Relaxed structures from a DFT study of the aqueous cleavage of the Ga-N bond of Ga(OH)2(H2O)-NHGa(OH)2(H2O) (a cluster model of GaN) by HO2⁻ (keeping its O-O bond); 3 further explicit waters

They can include metastable forms and fragments. Learned potentials proposed many of the starting structures.

An intermediate (2 Ga, 16 H, 1 N and 11 O atoms, charge -1, singlet), relaxed in B3LYP-D4 in a continuum of water:
30
pbc="F F F"
O -1.389 -1.797 0.906
Ga -0.148 -0.653 1.703
O 0.588 -1.337 3.255
O -0.814 1.043 2.104
N 1.18 -0.358 0.284
Ga 0.956 1.126 -0.988
O 2.098 2.434 -0.348
O 1.516 2.59 2.363
O 1.201 0.537 -2.731
O -0.847 1.699 -1.064
O -1.178 2.621 0.01
O -2.493 -0.448 -1.217
O -0.658 -1.476 -3.061
O 0.049 -3.242 -0.988
H -2.191 -0.976 -0.439
H 0.675 2.084 2.373
H -1.384 -1.131 -2.489
H -0.142 -2.683 -1.775
H 2.099 -0.249 0.727
H 1.991 3.274 -0.819
H 0.821 -2.272 3.155
H 1.764 2.599 1.408
H 1.234 -1.231 -0.255
H -1.135 2.041 0.826
H -1.482 1.04 2.806
H -1.967 0.388 -1.14
H -1.979 -2.22 1.548
H 0.036 -0.774 -3.006
H 2.098 0.2 -2.87
H -0.497 -2.83 -0.279

The products' complex (2 Ga, 16 H, 1 N and 11 O atoms, charge -1, singlet), relaxed in B3LYP-D4 in a continuum of water:
30
pbc="F F F"
O -1.087 -0.506 1.399
Ga 0.14 -1.658 0.653
O -2.534 -3.061 -1.572
O -0.696 -3.306 0.492
N 0.721 -1.027 -1.142
Ga 1.149 2.431 0.763
O -0.144 2.808 -0.524
O 0.3 1.688 2.247
O 2.231 3.871 1.207
O 3.136 0.568 0.846
O 2.24 1.171 -0.136
O 1.795 -1.656 1.514
O -2.252 1.1 -0.459
O -1.829 -0.516 -2.548
H -2.325 -2.181 -1.954
H -1.881 -3.172 -0.841
H -1.531 1.781 -0.507
H 2.641 -0.259 1.121
H 1.31 -1.715 -1.619
H -0.345 3.754 -0.566
H 0.935 1.475 2.947
H -2.114 -0.128 -3.388
H 1.289 -0.171 -0.983
H 1.712 -1.754 2.474
H -0.071 -0.803 -1.765
H -0.07 -4.005 0.251
H -0.602 0.268 1.781
H -1.911 0.464 0.224
H -2.056 0.15 -1.839
H 1.846 4.391 1.927
